Simulation summary

Formula; Symmetry; System; Functional; Remark; Result; lab value
Mg3BN3; P4/mmm; Au substituting for Mg (5-fold site), 1 in 24; r²SCAN; -; "lattice constant a 3.087 Å; lattice constant c 7.902 Å; mean distance from the doped site to its 5 nearest neighbours 2.467 Å; change in volume per atom 0.908 %"; -
orthorhombic LuSc3In2F14; No. 44; -; r²SCAN; -; "median energy of the optical transitions 8.971 eV; energy of mixing from Sc2InF7 and Lu2InF7 in the Cmmm structure 3.102 meV/atom"; -
CuInGe2O6; R3; Cd substituting for Cu, 1 in 4; GGA-PBEsol; -; density of states within about 0.4 eV of the Fermi level 0.090 states/eV per atom; -
hexagonal Ti4AuInN2; No. 187; -; GGA-PBEsol; -; density of states within about 0.4 eV of the Fermi level 0.539 states/eV per atom; -
wurtzite-stannite Cu2CdSiS4; -; niobium at the silicon position (Nb_Si), 1 in 4; HSE; -; "calculated widest gap near the Fermi level 1.275 eV; calculated gap between filled and empty levels 1.275 eV; net spin moment of the cell 1 μB; largest spin moment on one atom 0.631 μB"; undoped Cu2CdSiS4 (orthorhombic, Pmn21): band gap 2.45 eV
rhombohedral Ca4Ag3Ge; No. 166; silicon at the germanium position (Si_Ge), 1 in 4; DFT-LDA; -; substitution energy 0.48 eV; -
hexagonal V4AlC2P; No. 187; silicon at the carbon position (Si_C), 1 in 8; vdW-DF-cx; -; density of states within about 0.4 eV of the Fermi level 0.542 states/eV per atom; -
monoclinic SnFBr; No. 11; chlorine at the fluorine position (Cl_F), 1 in 12; HSE; doubtful: it includes the strain energy of another functional's geometry; substitution energy 2.11 eV; -
rhombohedral La2PTe; No. 160; -; PET-OMat-S (machine-learned potential); -; "elastic constant C44 41.74 GPa; Poisson's ratio (Hill average) 0.271; longitudinal speed of sound in a polycrystal 4.175 km/s; transverse speed of sound in a polycrystal 2.342 km/s; elastic Debye temperature 247.4 K"; -
orthorhombic IrGe (100); No. 62; 8.3 Å film; HSE; doubtful: it includes the strain energy of another functional's geometry; surface energy 2.36 J/m2; -
triclinic Ag2PdSnF8 (110); No. 2; 11.2 Å film; HSEsol; -; ionization energy 7.88 eV; -
Au2GeSb; R-3m; -; GGA-PBEsol; -; lowest optical phonon at the zone centre (negative if imaginary) 84.54 cm⁻¹; -
tetragonal AgCu7 (110); No. 123; 9.2 Å film; HSE03; doubtful: it includes the strain energy of another functional's geometry; surface energy 1.20 J/m2; -
monoclinic SrCa2Zn5Ga4; No. 5; -; PET-OMat-S (machine-learned potential); -; "shear modulus (Hill average) 27.99 GPa; Young's modulus (Hill average) 70.08 GPa; highest zone-centre vibration of the computed cell 202.5 cm⁻¹; energy of mixing from SrCa2Zn9 and SrCa2Ga9 in the R-3m structure -26.13 meV/atom; Poisson's ratio (Hill average) 0.252; longitudinal speed of sound in a polycrystal 3.994 km/s"; -
hexagonal HfCoGe; No. 189; -; r²SCAN; -; "density of states within about 0.4 eV of the Fermi level 0.420 states/eV per atom; spin polarisation near the Fermi level -30.66 %; largest spin moment on one atom 1.267 μB"; -
monoclinic TiSn3S7Se; No. 6; -; rev-vdW-DF2; -; density of states within about 0.4 eV of the Fermi level 0.144 states/eV per atom; -